| crystal | system | theory | remark | ¹⁷⁷Hf isotropic hyperfine parameter a<sub>iso</sub> [MHz] | axial hyperfine constant b of hafnium-177 with A∥ = a + 2b [MHz] |
|---|---|---|---|---|---|
| m-hafnium oxide | oxygen vacancy, charge +1, spin 1/2, on the O site with 3 Hf at a mean 2.08 Å, about C1 symmetry, nucleus: Hf with 7 O at 2.04 to 2.24 Å, 6.25 Å from the atom with the most spin | r2SCAN on HSE06 geometries | hardly checked against measurements for such a metal; the orbital term is left out, and may be large; the isotropic part lacks core polarization | 11.1 | 0.49 |